Simulation summary

tetragonal AgCuMgAlSe4 (I-4), wavelength: 1064, thickness: 10 by r²SCAN+rVV10 → reflectance contrast between polarisations at 1064 nm 41 points
SrCuPF (P4/mmm) by r²SCAN+rVV10 → reflectance contrast between polarisations at 1064 nm 51 points